DFT results

With HSEsol, we obtain for Ca2CdAs2 (Cmc21) a total magnetic moment per atom of 0.00 μ_B/atom.
Calculations on ErAgGe (P-62m) with DFT (PBE) (remark: 4f moments left out) yield a total magnetic moment per atom of 0.00 μ_B/atom.